Q: What does DFT (PBEsol) give for the (101) surface of Ti<sub>5</sub>Rh<sub>4</sub>Pt (space group P4/mmm) (11.4 Å film)?
A: The density of states within about 0.2 eV of the Fermi level is 1.064 states/eV per atom.

Q: What does HSEsol give for Mg<sub>3</sub>La<sub>4</sub>Y (space group P4/mmm)?
A: The density of states within about 0.2 eV of the Fermi level is 1.016 states/eV per atom.

Q: What does DFT (PBEsol) give for the (10-10) surface of Ta2Co3Sn (space group P63/mmc) (8.6 Å film)?
A: The density of states within about 0.2 eV of the Fermi level is 1.357 states/eV per atom.

Task: estimate the r2SCAN meta-GGA result for the (11-20) surface of MgTi<sub>5</sub> (space group P-6m2) (7.3 Å film).
Answer: density of states within about 0.2 eV of the Fermi level 1.091 states/eV per atom

Q: What does r2SCAN meta-GGA give for the (100) surface of CoAu2Zn5 (space group I4/mmm) (9.8 Å film)?
A: The density of states within about 0.2 eV of the Fermi level is 0.348 states/eV per atom.

Task: estimate the DFT (PBEsol) result for the (11-20) surface of CaCoNi2Ga4 (space group R-3m) (8.0 Å film).
Answer: density of states within about 0.2 eV of the Fermi level 0.591 states/eV per atom

Task: estimate the SCAN+rVV10 result for the (110) surface of PdNi<sub>3</sub>B<sub>2</sub> (space group Fmm2) (5.6 Å film) (remark: doubtful: the cells may differ in a second way, such as a distortion that only some of them made, so their differences needn't come from the stated change).
Answer: density of states within about 0.2 eV of the Fermi level 0.621 states/eV per atom

Task: estimate the r2SCAN+rVV10 result for the (010) surface of Ni<sub>3</sub>CuSn<sub>3</sub> (space group Cm) (10.1 Å film).
Answer: density of states within about 0.2 eV of the Fermi level 0.657 states/eV per atom

Q: What does HSE06 hybrid DFT give for the (11-20) surface of RuIr<sub>2</sub>Si<sub>2</sub> (space group P-3m1) (11.9 Å film)?
A: The density of states within about 0.2 eV of the Fermi level is 0.389 states/eV per atom.

Q: What does DFT (PBEsol) give for the (001) surface of ZnVO<sub>3</sub> (space group Pnma) (5.0 Å film)?
A: The density of states within about 0.2 eV of the Fermi level is 0.384 states/eV per atom, the spin polarisation near the Fermi level is 99.68 % and the largest spin moment on one atom is 0.741 μB.

Q: What does r2SCAN meta-GGA give for the (10-10) surface of Sr<sub>2</sub>Au<sub>3</sub>Al<sub>6</sub> (space group P-62m) (13.7 Å film) (remark: doubtful)?
A: The density of states within about 0.2 eV of the Fermi level is 0.439 states/eV per atom.

Q: What does rev-vdW-DF2 give for the (110) surface of CoPt<sub>2</sub>Ni (space group Pmm2) (8.6 Å film)?
A: The density of states within about 0.2 eV of the Fermi level is 1.290 states/eV per atom, the spin polarisation near the Fermi level is -59.77 % and the largest spin moment on one atom is 1.955 μB.